formula	symmetry	system	method	remark	result
the aqueous half-reaction [RuF4(H2O)2] + e⁻ ⇌ [RuF4(H2O)2]⁻	-	-	LC-ωPBE-D3(BJ)/SMD//B3LYP-D4 with no outer waters and a literature proton hydration energy	the same calculation in ωB97M-V/SMD missed its lab check; the method's mean absolute error on like measurements is 0.44 V	standard electrode potential vs SHE 0.65 V
zinc-blende ZnS	F-43m	vacancy–Cl defect pair (v_{S}–Cl_{S}), at the energy minimum of the migration path	DFT (r2SCAN)	a rival form or path lies close; not checked against measurements	Ω_rel for q = +1 with E_F at the valence-band maximum -8.1 Å^3; ΔV_rel (q = +1, E_F = E_C) 1.3 Å^3
amorphous form of InGaZnO4	-	O atom (bonded to 3 In and 1 Ga at 1.98 to 2.24 Å), melt-quench model no. 5, without defects	DFT (r2SCAN)	such values missed their lab check; a learned potential made the glass	¹⁷O quadrupole coupling C_Q (eQV_zz/h) 2.11 MHz; quadrupole asymmetry parameter η 0.28
first transition state in the aqueous cleavage of the Si-Cl bond of SiCl3-Cl by acid hydrolysis with H3O⁺	-	3 further explicit waters, etchant at 1 mol/L, associative path; at this point: Si-O forms	B3LYP-D4/C-PCM	-	internuclear distance of the scissile Si–Cl bond to the leaving group 2.068 angstrom; magnitude of the imaginary frequency ν‡ 136 cm⁻¹; length of the partially formed Si-O bond 2.239 angstrom; angle θ between the incipient bond and the bond to the leaving group (LG) 84 deg
substitutional Cl at the O site in a-InGaZnO with In:Ga:Zn = 1:1:2	-	O site, d(O–Zn) = 1.94, 2.00 Å, d(O–In) = 2.12 Å and d(O–Ga) = 2.14 Å in the defect-free cell	DD-PBE0	a learned potential made the glass; not checked against measurements; one site in one model	O vacancy filling energy relative to ½Cl2 (q = 0 empty, q = +1 filled, E_F at the CBM, negative if exothermic) -1.01 eV; O vacancy filling energy relative to ½Cl2 (q = +2 empty, q = +1 filled, E_F at the CBM, negative if exothermic) -3.00 eV
beta-Si3N4	P6_3/m	substitutional O on the N site (O_{N}), N sublattice position coordinated by 3 Si atoms, mean separation 1.73 Å, total spin magnetization 1 μB (charge state 0), 0 μB (charge state -1)	DFT (r2SCAN)	one charge is never the lowest (negative U); such barriers missed their lab check, and real ones can be far lower	classical electron capture barrier at charge 0 from the configuration coordinate diagram 0.07 eV; Marcus barrier for electron capture in charge state 0 0.07 eV; activation barrier for capture of a hole at charge -1, Marcus model 0.80 eV
a-Ga-Zn-O (cation ratio Ga:Zn = 1:5)	-	Ga atom (neighbours O at 1.81, 1.83 and 1.91 Å; H at 1.59 Å; nearest metal Zn at 2.87 Å; 1.59 Å from the defect) at an O vacancy holding one H (charge +1; as H on metal; the missing O was bonded to 2 Ga and 1 Zn; nearest metals Ga at 1.7 Å, Zn at 1.8 Å, Ga at 3.0 Å, Zn at 3.5 Å and Zn at 3.5 Å)	LAK on r2SCAN geometries	such values missed their lab check; a learned potential made the glass; includes a lasting rearrangement of the glass	⁷¹Ga quadrupolar coupling constant C_Q 19.2 MHz; quadrupole asymmetry parameter η 0.29
diamond cubic Si	Fd-3m	Sb on Si's site next to interstitial N, charge 0	DFT (r2SCAN)	such values missed their lab check; one k-point can split like atoms by about 0.3 eV; the frozen core may make Si's shifts 10 to 20% too large	initial-state Si 2p core-level binding-energy shift relative to the perfect crystal (single atom 4.4 Å from the defect center, lower value of the 2 inequivalent sites at that distance) -0.08 eV; initial-state ΔE_B(Si 2p) w.r.t. perfect crystal (one atom at r = 4.4 Å from defect center, higher-valued of 2 site types at this r) 0.00 eV; ΔE_B(Si 2p) relative to the perfect crystal (initial state, mean of 2 atoms 4.8 Å from the defect centre) -0.26 eV; initial-state chemical shift of the silicon 2p binding energy for one atom 5.5 Å from the centre of the defect, referenced to the perfect lattice 0.01 eV
two-atom system of uncharged Ti and Zn in free space	-	lowest-energy state found, classical scattering from the repulsive branch, as a function of c.m. collision energy	scalar-relativistic r2SCAN	not checked against measurements	momentum-transport cross section for collisions at 100 eV 3.43 Å²; momentum-transport cross section for collisions at 300 eV 2.03 Å²; momentum-transport cross section for collisions at 1000 eV 1.05 Å²; momentum-transport cross section for collisions at 3000 eV 0.544 Å²
interstitial H in amorphous In-Ga-Zn oxide (In:Ga:Zn = 2:3:1)	-	174-atom sample no. 8	HSE06 + transition-state theory with r2SCAN prefactors	a learned potential made the glass; the activation energy is too high, to judge by measurements	Arrhenius E_a of defect diffusivity D, charge +1, 100–400 °C 1.27 eV; lg(D_0 / cm² s⁻¹), charge state +1, Arrhenius fit over 100–400 °C -1.5
holes self-trapped as a peroxide in the +2 charge state in amorphous indium gallium oxide (In:Ga atomic ratio 2:1)	-	located within a few Å of an O atom contributing to the VBM, whose bonds to In were originally 2.02, 2.07 and 2.14 Å long	DD-PBE0	a learned potential made the glass; not checked against measurements, and a related check on crystals missed; a single hole may be bound too weakly; one site in one model	effective Hubbard correlation energy U of the defect -1.01 eV
a-InGaZnO (In:Ga:Zn = 3:1:1)	-	O atom (neighbours In at 2.07 Å (which has 5 O), In at 2.18 Å (6 O), In at 2.25 Å (6 O)), no defects, quench #4, broadening = 1 eV, energy calibrated to expt. ZnO peak	r2SCAN with half a core hole	not checked against measurements; a learned potential made the glass	X-ray absorption cross-section σ at O K-edge peak 1 of 2 0.84 Mb; σ_peak (O K-edge, 2nd of 2 peaks) 1.18 Mb
reaction WCl5(OH2)(g) + e⁻ → WCl5⁺(g) + H2O(g) + 2e⁻	-	-	ωB97M-V//ωB97X-D3(BJ)	not checked against measurements; far from the other functionals	thermodynamic threshold (T = 0 K) 9.46 eV
alpha-quartz SiO2	-	F–As defect pair (F_{O}–As_{Si}), lowest formation energy configuration for each q	hybrid DFT (HSE06)	not checked against measurements	defect relaxation volume for q = 0 25.5 Å^3; rate of change of formation energy with (001) in-plane biaxial tensile strain at charge 0 -101 meV/%; dE_f/dε for uniaxial stress ∥ [100] (ε > 0 in tension, q = 0, min. over orientations) -64 meV/%; highest slope of formation energy vs. tensile strain among defect orientations, uniaxial stress along [100], charge 0 -25 meV/%
Ru(0001)-(2×2) with 0.25 ML of O in hcp sites	-	surface O atom (bonded to C of the adsorbate; 1.9 Å above the adsorbate-free surface's top heavy atom) beside reacted CF (split into CO (with O from the slab, on Ru) and F (on Ru)), adsorbate coverage of 0.99 per nm²	r2SCAN+rVV10	other products may be lower	O(surface)-C(adsorbate) bond distance 1.15 angstrom
ZnTe	F-43m	P on Zn's site	hybrid DFT (HSE06)	-	nearest-neighbour P–Te distance, charge state +1 2.59 angstrom; displacement of P from the lattice site in charge state +1 0.14 angstrom; nearest-neighbour P–Te distance, charge state 0 2.59 angstrom; displacement of P from the lattice site in charge state 0 0.84 angstrom; nearest-neighbour P–Te distance, charge state -1 2.57 angstrom; displacement of P from the lattice site in charge state -1 1.10 angstrom